DFT results

formula; space group; theory; remark; bulk modulus [GPa]
AlNbO4; Cmmm; MACE-MPA-0 (machine-learned potential); -; 198
cubic CoMnCr4Se8; F-43m, cubic; MACE-MPA-0 (machine-learned potential); not the ground state; 65
Sr2PdCuAs2; P-6m2; PBEsol; -; 69
HfTiPd2Cu2Al2; P-4m2; PBEsol; -; 161
monoclinic Cs2BaZn2Se4; C2/m, monoclinic; PBEsol; -; 19
MgAs2O6; P-31m; r²SCAN; -; 156
Rh4As4Se3S; Cm; PBEsol; -; 148
Ta2NbC3; P4/nmm; HSE06; -; 343
BaMgSe2; P63/mmc; HSE12+SOC; -; 49
tetragonal GaAl4Sb5; I-4, tetragonal; PET-MAD-S 1.6 (machine-learned potential); -; 51
Zr3TiIn2C2; P3m1; PET-MAD-S 1.6 (machine-learned potential); -; 101
orthorhombic RhPt2Cu; Pmmm, orthorhombic; PBEsol; -; 258
RhIr2Mg3; P4/mmm; HSE06; -; 148
MgPt2In; I4/mmm; HSE06; -; 153
monoclinic MgGeSbAsO8; Cm, monoclinic; MACE-MPA-0 (machine-learned potential); -; 70
trigonal HgBe7S5Se3; P3m1, trigonal; PET-OMat-S+D3(BJ) (machine-learned potential); -; 84